DFT results

Q: What does r²SCAN+rVV10 give for the reaction [C2H5O]* + Hf(NEtMe)4 → NEtMe* + [C2H5O]Hf(NEtMe)3 (Hf(NEtMe)4 = tetrakis(ethylmethylamido)hafnium) at a full inhibitor layer of ethanol (bound by EtOH → C2H5O* + ½ H2; 5.7 per nm²) on clean (0001) facet of Ru (1.57 nm² cell) (remark: an unconfirmed saddle)?
A: The Hf–O distance between the reacting atoms in the transition state is 2.01 Å, the Hf–N distance between the reacting atoms in the transition state is 2.75 Å and the N–Ru distance between the reacting atoms in the transition state is 2.90 Å.

Task: estimate the DFT-r2SCAN result for regular indium-oxygen bond near the interface of amorphous HfO₂ on amorphous InGaZn₄O₇ (0.7 Å into the amorphous InGaZn4O7 from interface 2, total charge 0, reaction: among the atoms of In-O + H2O, a step that breaks Zn-O, O-Hf, Hf-O, Hf-O and O-H and forms In-O, Zn-O, Hf-O and O-H) (remark: one path at one site in one model; a more direct path may be much lower; not checked against measurements).
Answer: ETS relative to neutral site + H₂O(g) 0.04 eV

Task: estimate the ωB97M(2) with measured sublimation enthalpies result for the reaction Co(iPr-amd)2(g) + 9 H2(g) → Co(s) + 4 HCN(g) + 12 CH4(g) (iPr-amd: N,N'-diisopropylacetamidinate) (remark: the same calculation in ωB97M-V missed its lab check).
Answer: ΔH_rxn(298 K) -2.62 eV

Q: What does r²SCAN on HSE06 geometries give for P on Hf's site in monoclinic HfO2 (space group P21/c) (charge 0, spin 1/2, about C1 symmetry, nucleus: Hf with 7 O at 2.03 to 2.23 Å, 3.44 Å from the atom with the most spin) (remark: this charge is never the stable one; the isotropic part lacks core polarization)?
A: The isotropic component of the ¹⁷⁷Hf hyperfine tensor is 14.2 MHz and the axial part (A∥ − A_iso)/2 of the ¹⁷⁷Hf hyperfine tensor is 1.57 MHz.

Task: estimate the one-shot HSE06 on r²SCAN+rVV10 orbitals and geometries result for a substrate-free ZrO₂ film with a thickness of 2 cation layers, cut parallel to the (001) plane of the polar Pca21 crystal (polar axis c, with 2 × (O replaced by 2 F) on each face per 27 Å² cell, faces named by its polarization as cut) (remark: not checked against measurements).
Answer: parent-crystal ΔE vs. bulk monoclinic (P21/c) 62.4 meV per cation

Q: What does scalar-relativistic Hartree-Fock give for the isolated neutral Fe–Mo diatomic system (lowest electronic state found, spin-unrestricted) (remark: unlike r2SCAN's)?
A: The Nα − Nβ at R = 0.5 Å is 2, the Nα − Nβ at R = 1 Å is 0.00 and the Nα − Nβ at R = 1.5 Å is 0.00.

Task: estimate the r²SCAN+rVV10 result for polar Pca2₁ ZrO₂ with cation-site fractions of 3.12% Mg and 3.12% Mo (stress-free, one quasi-random Zr30MgMoO64 cell, single domain, axis 1 the long one and 3 along the polarization as counted from fluorite) (remark: not checked against measurements).
Answer: C44 83 GPa, C55 82 GPa and C66 117 GPa

Task: estimate the RPBE//rev-vdW-DF2 result for CH₃CH(CH₃)NCCH₂/CoSi₂(111) (Si-terminated) (remark: the same calculation in rev-vdW-DF2 missed its lab check).
Answer: adsorption energy E_ads (negative = bound) -1.19 eV and formation energy relative to CH₄(g), NH₃(g) and H₂(g) 5.59 eV

Task: estimate the ωB97M-V//ωB97X-D3(BJ) result for the gas-phase dissociative electron attachment e⁻ + GeH3(NHMe) → GeH2(NHMe) + H⁻ (remark: not checked against measurements).
Answer: 0 K thermochemical threshold energy 2.61 eV

Task: estimate the rev-vdW-DF2 result for MoO(OH)Cl₂/Mo₃Si(110) (Si-terminated).
Answer: adsorbate net charge from Bader charge analysis -2.10 e, work-function difference between the surface with and without the adsorbate, one adsorbate per 1.35 nm² 0.42 eV and wavenumber of the stiffest harmonic adsorbate mode 3401 1/cm

Q: What does DFT-PBEsol give for substitutional Sn on Ti sites at the (011) twin boundary of C54-TiSi₂ (one solute atom per 1.13 nm², with a the shortest axis and c the longest) (remark: not checked against measurements)?
A: The ΔE_seg for the lowest-energy segregation site, bulk TiSi₂ substitutional reference (negative = attractive) is -0.97 eV.

Task: estimate the r²SCAN+rVV10 result for a near-interface Si dangling bond with three C back-bonds at SiO₂/4H-SiC(1-100) (0.2 Å into the 4H-SiC from interface 1, total charge 0, reaction: Si• + H2 → Si-H + H) (remark: one path at one site in one model; a doubtful saddle; no saddle lies above both ends; the same calculation in HSE06 missed its lab check).
Answer: transition-state energy, ETS, with the bare neutral dangling bond and H₂ in the gas phase as the energy zero 0.77 eV